Simulation summary

We ran DFT-PBE on Sc$_2$FeBiO$_6$ (space group R3) (remark: doubtful: it includes the strain energy of another functional's geometry) and found that its heat of formation is -2.36 eV per atom. We ran PW91 on BaPbZr$_2$O$_6$ (space group Pmm2) and found that its heat of formation is -3.10 eV per atom.